Computed values

[DFT-r2SCAN] MnNiCuZn (F-43m): states at the Fermi level = 0.49 per eV per atom
[DFT-r2SCAN] YMgRh4Sb2 (R-3m): states at the Fermi level = 0.53 per eV per atom
[r2SCAN+rVV10] RaTeSe2 (Pm): states at the Fermi level = 0.055 per eV per atom
[DFT-r2SCAN] W5P4 (I4/m): states at the Fermi level = 0.31 per eV per atom
[DFT-r2SCAN] NbFeGa (Imma): states at the Fermi level = 0.54 per eV per atom
[DFT-r2SCAN] La5AuSn3 (P63/mcm): states at the Fermi level = 0.62 per eV per atom
[DFT-r2SCAN] CaY5In4 (P4/mmm): states at the Fermi level = 0.52 per eV per atom
[DFT-r2SCAN] Sc6InSn (P4/mmm): states at the Fermi level = 0.70 per eV per atom
[DFT-r2SCAN] Sc3PdAuIn3 (P-6): states at the Fermi level = 0.56 per eV per atom
[DFT-r2SCAN] VWMo (I4mm): states at the Fermi level = 0.38 per eV per atom
[DFT-r2SCAN] Ba2Rh2Cu (Immm): states at the Fermi level = 0.70 per eV per atom
[DFT-r2SCAN] CrMnFe2 (P4mm): states at the Fermi level = 0.61 per eV per atom